DFT results

* CH3CH2OH* dissociation to CH3CHOH* and H* on the Ru(0001) surface with 1.9 preadsorbed EtCp ligands per nm², 1.59 nm² cell: optB88-vdW//rev-vdW-DF2 (remark: the same calculation in rev-vdW-DF2 missed its lab check on clean surfaces' barriers; it binds differently on the clean surface; the clean surface's cell may differ in width) ETS(covered) − ETS(clean), both relative to the gas phase 0.45 eV
* Si on the Ni site at the coincidence interface between NiAl(110) and O-terminated α-quartz SiO2(0001), substituting for Ni 1.9 Å from the interface plane, one solute atom per 1.74 nm², matched at 15:8 surface cells, rotated by 30°, SiO2 strained by 2.9% and 0.8%: DFT-r2SCAN (remark: not checked against measurements; an idealized interface, with no sites tried inside the SiO2; the partner has distorted; the solute relaxes over 1 Å off that site) bulk-to-segregation-site energy difference for the solute, substitutional in bulk NiAl as reference (negative = exothermic segregation) -1.97 eV